DFT results

Q: What does HSE06 give for the (100) surface of ScAgSe2 in P212121 (4.0 Å film)?
A: The surface energy is 0.22 J/m2.

Q: What does PBEsol give for the (10-10) surface of Pd3In in P63/mmc (9.8 Å film)?
A: The surface energy is 1.35 J/m2.

Task: estimate the SevenNet-l3i5 (machine-learned potential) result for the (100) surface plane of ScZrTaO$_{6}$ in No. 102 (9.6 Å film).
Answer: surface energy 1.04 J/m2

Task: estimate the PET-OMat-S (machine-learned potential) result for the (001) surface plane of LaPd$_{4}$Ge$_{2}$ in No. 136 (5.9 Å film).
Answer: surface energy 1.20 J/m2

Task: estimate the LDA result for the (10$\bar{1}$0) surface plane of MgTiN$_{2}$ in No. 166 (4.3 Å film) (remark: doubtful: it includes the strain energy of another functional's geometry).
Answer: surface energy 3.12 J/m2

Q: What does optB88-vdW give for the (100) surface plane of ordered In$_{0.4}$Ga$_{0.2}$Al$_{0.4}$As in No. 5 (4.6 Å film) (remark: doubtful: it includes the strain energy of another functional's geometry)?
A: The surface energy is 1.00 J/m2.

Q: What does r2SCAN+D3(BJ)-ATM give for the (010) surface plane of TiTaO$_{4}$ in No. 13 (11.3 Å film) (remark: doubtful: it includes the strain energy of another functional's geometry)?
A: The surface energy is 1.61 J/m2.

Task: estimate the r2SCAN+rVV10 result for the (110) surface plane of Ni$_{3}$Ga$_{2}$Al in No. 123 (8.1 Å film).
Answer: surface energy 1.63 J/m2

Task: estimate the r2SCAN result for the (100) surface plane of TiAu$_{4}$ in No. 87 (6.5 Å film).
Answer: surface energy 1.64 J/m2

Task: estimate the MACE-MPA-0 (machine-learned potential) result for the (110) surface plane of Pd$_{2}$ZnIn in No. 225 (4.4 Å film).
Answer: surface energy 0.85 J/m2

Task: estimate the HSE06 result for the (110) surface plane of Y$_{4}$Au$_{5}$In in No. 123 (5.0 Å film) (remark: doubtful: it includes the strain energy of another functional's geometry).
Answer: surface energy 0.90 J/m2

Q: What does PET-OMat-S (machine-learned potential) give for the (10$\bar{1}$1) surface plane of CoPt$_{4}$ in No. 166 (9.4 Å film)?
A: The surface energy is 2.17 J/m2.

Task: estimate the PBEsol result for the (110) surface of KNaPdSe2 in Cmc21 (3.6 Å film).
Answer: surface energy 0.58 J/m2

Task: estimate the PBEsol result for the (010) surface of La6NSe3S2 in C2/m (12.3 Å film).
Answer: surface energy 0.95 J/m2

Q: What does r2SCAN+SOC give for the (001) surface plane of TiPSe in No. 71 (12.0 Å film) (remark: doubtful: it includes the strain energy of another functional's geometry)?
A: The surface energy is 1.43 J/m2.

Task: estimate the PET-OMat-S (machine-learned potential) result for the (010) surface plane of Sr$_{2}$CaGa$_{2}$Ge$_{2}$ in No. 71 (4.6 Å film).
Answer: surface energy 0.57 J/m2

Task: estimate the HISS result for the (001) surface plane of MgTi$_{4}$O$_{8}$ in No. 216 (4.2 Å film) (remark: doubtful: it includes the strain energy of another functional's geometry).
Answer: surface energy 0.69 J/m2

Task: estimate the HSE06 result for the (100) surface plane of ordered Cd$_{0.8}$Hg$_{0.2}$O in No. 12 (4.8 Å film) (remark: doubtful: it includes the strain energy of another functional's geometry).
Answer: surface energy 1.21 J/m2

Q: What does PET-MAD-S 1.6 (machine-learned potential) give for the (110) surface plane of C54 TiGe$_{2}$ (6.5 Å film)?
A: The surface energy is 1.33 J/m2.

Task: estimate the AM05 result for the (11$\bar{2}$0) surface plane of Sc$_{2}$MnRh$_{3}$ in No. 164 (8.8 Å film) (remark: doubtful: it includes the strain energy of another functional's geometry).
Answer: surface energy 2.04 J/m2

Task: estimate the PBEsol result for the (101) surface plane of NaFeP in No. 129 (13.1 Å film).
Answer: surface energy 1.33 J/m2

Q: What does PBEsol give for the (001) surface plane of CdGeO$_{3}$ in No. 15 (7.9 Å film)?
A: The surface energy is 1.05 J/m2.

Task: estimate the LDA+U result for the (110) surface plane of Cu$_{2}$GeSe$_{3}$ in No. 36 (11.7 Å film) (remark: doubtful: it includes the strain energy of another functional's geometry).
Answer: surface energy 0.46 J/m2

Task: estimate the PBEsol result for the (010) surface plane of Ti$_{4}$MoBi in No. 12 (6.8 Å film).
Answer: surface energy 1.96 J/m2

Q: What does r2SCAN give for the (100) surface plane of U$_{2}$Ir$_{2}$In in No. 127 (3.8 Å film) (remark: doubtful: it includes the strain energy of another functional's geometry)?
A: The surface energy is 1.60 J/m2.

Task: estimate the r2SCAN result for the (10$\bar{1}$0) surface plane of MgZrSb$_{2}$ in No. 164 (10.6 Å film).
Answer: surface energy 0.81 J/m2

Task: estimate the PET-OMat-S (machine-learned potential) result for the (001) surface of BaWN3 in C2/m (12.4 Å film).
Answer: surface energy 1.00 J/m2

Task: estimate the r2SCAN result for the (11$\bar{2}$0) surface plane of HfTaVC$_{2}$ in No. 160 (4.7 Å film).
Answer: surface energy 3.16 J/m2

Q: What does PET-OMAD-S (machine-learned potential) give for the (10$\bar{1}$0) surface plane of Y$_{2}$ZrZn$_{3}$ in No. 164 (12.6 Å film)?
A: The surface energy is 1.24 J/m2.

Task: estimate the r2SCAN result for the (100) surface plane of ScPd$_{4}$Au$_{3}$ in No. 139 (4.1 Å film).
Answer: surface energy 1.48 J/m2

Task: estimate the HSEsol result for the (100) surface of V4Pd in Fmmm (9.2 Å film) (remark: doubtful: it includes the strain energy of another functional's geometry).
Answer: surface energy 2.73 J/m2

Task: estimate the r2SCAN result for the (100) surface plane of Ga$_{4}$AlN$_{3}$P$_{2}$ in No. 5 (7.7 Å film) (remark: doubtful: it includes the strain energy of another functional's geometry).
Answer: surface energy 1.82 J/m2